Computed values

Task: estimate the r2SCAN result for CuHgSeCl (space group Pbam, #55).
Answer: highest polar longitudinal frequency 279 cm-1